{"compound": "zinc gallium tantalum nitride Zn2GaTaN4", "space_group": "Pmn21", "method": "r2SCAN meta-GGA", "vib. free energy (50 K) [meV/atom]": 70, "vib. free energy (100 K) [meV/atom]": 68, "vib. free energy (200 K) [meV/atom]": 59, "vib. free energy (298 K) [meV/atom]": 42, "vib. free energy (600 K) [meV/atom]": -44, "vib. free energy (1000 K) [meV/atom]": -214}
{"compound": "AsSe2", "space_group": "C2/m", "system": "conduction electrons", "method": "HSE06 + SOC", "highest power factor normalised by the relaxation time at room temperature with a Seebeck coefficient of magnitude no less than 100 microvolts per K [×10¹⁰ W/(m K² s)]": 5.4, "highest power factor normalised by the relaxation time at 600 K with a Seebeck coefficient of magnitude no less than 100 microvolts per K [×10¹⁰ W/(m K² s)]": 17}
{"compound": "K3Cr11S18", "space_group": "C2/m", "system": "at 600 K", "method": "r2SCAN meta-GGA", "lattice thermal conductivity along the a axis within a single 100 nm grain [W/m·K]": 1.2, "κ_L along b in a single 100 nm grain [W/m·K]": 3.6, "intragrain lattice thermal conductivity along c for a grain size of 100 nm [W/m·K]": 0.99}
{"compound": "Sr-Ca-Sn compound SrCa3Sn2", "space_group": "Pmc21", "system": "p-type conduction", "method": "HSE06 + SOC", "S (600 K, doping 1e+18 cm⁻³) [μV/K]": 478, "S (600 K, doping 1e+19 cm⁻³) [μV/K]": 326, "S (600 K, doping 1e+20 cm⁻³) [μV/K]": 148, "S (600 K, doping 1e+21 cm⁻³) [μV/K]": 40}
{"compound": "sodium nickel fluoride Na2NiF5", "space_group": "C2/c", "method": "r2SCAN+U", "ω_max [cm^-1]": 654, "highest LO phonon frequency at Γ [cm^-1]": 654, "average phonon frequency ⟨ω⟩ [cm^-1]": 278, "Debye temperature from the mean phonon frequency [K]": 534, "widest gap in the phonon density of states [cm^-1]": 96, "zero-point energy (ZPE) [meV/atom]": 51.8}
{"compound": "indium aluminum arsenide In2AlAs3", "space_group": "I-4m2", "system": "evaluated at temperature T = 300 K", "method": "r2SCAN+rVV10", "ω at 50% κ_ph accumulation [cm^-1]": 37, "ω at 90% κ_ph accumulation [cm^-1]": 96}
{"compound": "Ag2CuSbSe4", "space_group": "I-42m", "method": "r2SCAN+rVV10", "vib. free energy (50 K) [meV/atom]": 20, "vib. free energy (100 K) [meV/atom]": 12, "vib. free energy (200 K) [meV/atom]": -17, "vib. free energy (298 K) [meV/atom]": -58, "vib. free energy (600 K) [meV/atom]": -227, "vib. free energy (1000 K) [meV/atom]": -512}
{"compound": "CuMg2(PO4)2", "space_group": "P-1", "method": "r2SCAN meta-GGA", "first moment of the normalized copper partial phonon density of states [cm^-1]": 209, "first moment of the normalized magnesium partial phonon density of states [cm^-1]": 321, "first moment of the normalized phosphorus partial phonon density of states [cm^-1]": 645, "first moment of the normalized oxygen partial phonon density of states [cm^-1]": 531}